Simulation summary

Q: What does r²SCAN+rVV10 give for the reaction N-H* + HfCp(NMe2)3 → N-Hf(C5H5)(NMe2)2* + HNMe2 (HfCp(NMe2)3 = (cyclopentadienyl)tris(dimethylamido)hafnium) on (111) face of TiN with a complete NH adlayer in the bulk-continuation nitrogen sites (0.93 nm² of surface per supercell) (remark: crowded by its periodic images; the saddle covers only part of the step)?
A: The H–N separation at the saddle point for the bond that forms is 1.04 Å, the Hf–N separation at the saddle point for the bond that forms is 2.56 Å, the d_TS(N–H) of the bond cleaved in the reaction is 2.36 Å, the d_TS(Hf–N) of the bond cleaved in the reaction is 2.32 Å, the lower bound on the imaginary frequency of the transition state is 73 cm^-1 and the zero-point energy difference between the transition state and the separated reactants is 0.18 eV.

Task: estimate the transition-state theory on optB88-vdW//r²SCAN+rVV10 result for HfCl4 adsorbed on a full inhibitor layer of 1,2-ethanedithiol (bound by ethanedithiol → C2H5S2* + ½ H2; 3.2 per nm²), less one molecule per cell, on bare Ru(0001) (1.57 nm² cell, gas at 10 Pa) (remark: not checked against measurements; with estimated vibrations).
Answer: base-10 logarithm of the equilibrium fractional coverage of the intact adsorbate at 250 °C, without reactions 0.0

Task: estimate the rev-vdW-DF2//r²SCAN+rVV10 result for the reaction O-H* + Ru(tmm)(CO)3 → O-Ru(CO)3(tmm·H)* (Ru(tmm)(CO)3 = tricarbonyl(trimethylenemethane)ruthenium) at a full inhibitor layer of 1,3-diisopropylimidazol-2-ylidene (bound by IiPr + H* → C9H17N2*; 0.7 per nm²) on methylated a-SiO2 representing SiOCH, with surface densities of 2.8 nm⁻² for Si-CH3 and 1.4 nm⁻² for OH (1.45 nm² of surface per supercell) (remark: not checked against measurements; one patch of a glass that a learned potential made; the slab may have a lower form).
Answer: apparent activation energy relative to the separated reactants 2.09 eV, activation barrier relative to the adsorbed state 2.60 eV, ΔE‡ shift of the TS level by the inhibitor (inhibited − uninhibited, best site on each) 1.62 eV and reaction energy from the separated reactants to the adsorbed products 1.17 eV

Task: estimate the rev-vdW-DF2//r²SCAN+rVV10 result for the reaction MoCl5 → MoCl4* + Cl* on (-111) facet of monoclinic HfO2 bearing 2.3 terminal and 2.3 bridging hydroxyl (OH) groups per square nanometer (1.31 nm² of surface per supercell) (remark: r2SCAN+rVV10 missed its lab check on barriers; a higher saddle may lie on the way; an unconfirmed saddle; other bonds change too; the saddle covers only part of the step; the saddle may be that of another motion).
Answer: apparent activation energy relative to the separated reactants -2.47 eV

Task: estimate the r²SCAN+rVV10 result for the reaction MoO2Cl2 → MoO2Cl* + Cl* at a full inhibitor layer of benzenethiol (bound by PhSH → C6H5S* + ½ H2; 2.0 per nm²) on bare Mo(110) (1.54 nm² cell) (remark: not checked against measurements; the inhibitors move aside, over an unknown barrier).
Answer: apparent activation energy relative to the separated reactants -1.93 eV, activation barrier relative to the adsorbed state 0.39 eV and reaction energy from the separated reactants to the adsorbed products -3.30 eV

Q: What does rev-vdW-DF2//r²SCAN+rVV10 give for the reaction HfCp(NMe2)3 → C11H22HfN3* + H* (by C-H scission; HfCp(NMe2)3 = (cyclopentadienyl)tris(dimethylamido)hafnium) at a full inhibitor layer of isopropanol (bound by iPrOH → C3H7O* + ½ H2; 3.4 per nm²) on clean Cu(111) surface (1.48 nm² of surface per supercell) (remark: not checked against measurements; the inhibitors move aside, over an unknown barrier)?
A: The apparent activation energy relative to the separated reactants is 0.70 eV, the activation barrier relative to the adsorbed state is 1.28 eV and the ΔE‡ shift of the TS level by the inhibitor (inhibited − uninhibited, best site on each) is 1.04 eV.

Q: What does transition-state theory on r²SCAN+rVV10 (no better than guessing on published processes) give for the initial uptake of tetraisopropoxohafnium with no inhibitor on Pt(111) (clean) vs. a-SiO2 (4.1 OH nm⁻²) (precursor partial pressure 10 Pa) (remark: this method missed its lab check on sticking probabilities; first steps on ideal surfaces, not a film's selectivity; one patch of a glass that a learned potential made; the slab has a lower form; this approach missed its lab check on selectivity; uptake on Pt(111) may be too high)?
A: The log10 of the uptake selectivity for Pt(111) over SiO2 (ratio of rates) at 150 °C is 0.0, the log10 of the uptake selectivity for Pt(111) over SiO2 (ratio of rates) at 250 °C is 0.0 and the log10 of the uptake selectivity for Pt(111) over SiO2 (ratio of rates) at 350 °C is 0.0.

Q: What does optB88-vdW//r²SCAN+rVV10 give for Mo(CO)6 adsorbed on a full inhibitor layer of trimethoxy(phenyl)silane (bound by SiPh(OMe)3 + H* → SiC8H11O2* + CH4O; 1.8 per nm²), less one molecule per cell, on a-Al2O3 with a surface OH coverage of 7.2 per nm² (1.11 nm² of surface per supercell) (remark: not checked against measurements; one patch of a glass that a learned potential made; the slab has a lower form)?
A: The ΔE_ads for the molecularly adsorbed state (negative = stable) is -1.00 eV.